Computed values

Calculations on the reaction [C2H3O2]* + Ru(EtCp)(dmpd) → dmpd* + [C2H3O2]Ru(EtCp)* (Ru(EtCp)(dmpd) = (2,4-dimethylpentadienyl)(ethylcyclopentadienyl)ruthenium) at a full inhibitor layer of acetic acid (bound by AcOH + OH* → C2H3O2* + H2O; 3.4 per nm²) on amorphous SiO2 with 4.1 OH per nm² (1.45 nm² cell) with rev-vdW-DF2//r2SCAN+rVV10 (remark: not checked against measurements; a higher saddle may lie on the way; from a constrained structure, not a true saddle; one patch of a glass that a learned potential made; the slab has a lower form) yield a transition-state energy relative to the separated reactants of 2.43 eV. Calculations on the reaction HfI4 → HfI3* + I* at a full inhibitor layer of acetylacetone (enol) (bound by Hacac → C5H7O2* + ½ H2; 2.7 per nm²) on pristine W(110) (supercell area of 1.48 nm²) with rev-vdW-DF2//r2SCAN+rVV10 (remark: not checked against measurements; from a constrained structure, not a true saddle) yield a transition-state energy relative to the separated reactants of 1.21 eV, an activation barrier from the adsorbed state of 1.69 eV and an ETS(inhibited) − ETS(uninhibited), each at its best site of 5.91 eV. With HSE06-D3(BJ)//r2SCAN+rVV10, we obtain for the reaction O-H* + Hf(MeCp)2Me2 → O-Hf(MeCp)2Me* + CH4 (Hf(MeCp)2Me2 = dimethylbis(methylcyclopentadienyl)hafnium) at a full inhibitor layer of bis(dimethylamino)dimethylsilane (bound by SiMe2(NMe2)2 + H* → SiC4H12N* + C2H7N; 1.7 per nm²), less one molecule per cell, on amorphous HfO2 with 6.7 OH per nm² (1.19 nm² cell) (remark: not checked against measurements; one patch of a glass that a learned potential made) a transition-state energy relative to the separated reactants of -0.45 eV, an activation barrier from the adsorbed state of 1.16 eV, an ETS(inhibited) − ETS(uninhibited), each at its best site of 0.17 eV, a ΔE_rxn (separated reactants → adsorbed products) of -2.48 eV and a reaction energy from the separated reactants to the separated products of -2.18 eV. Calculations on the reaction N-H* + Hf(OiPr)4 → N-Hf(OiPr)3* + iPrOH (Hf(OiPr)4 = tetraisopropoxohafnium) at a full inhibitor layer of acetic acid (bound by AcOH + NH2* → C2H3O2* + NH3; 4.3 per nm²), less one molecule per cell, on amorphous Si3N4 with 4.3 NH2 and 4.3 NH per nm² (1.16 nm² cell) with HSE06-D3(BJ)//r2SCAN+rVV10 (remark: not checked against measurements; its edge-sharing tetrahedra may be unusually reactive; one patch of a glass that a learned potential made; the slab has a lower form) yield a transition-state energy relative to the separated reactants of -0.07 eV, an ETS(inhibited) − ETS(uninhibited), each at its best site of 1.15 eV, a ΔE_rxn (separated reactants → adsorbed products) of -0.44 eV and a reaction energy from the separated reactants to the separated products of -0.48 eV.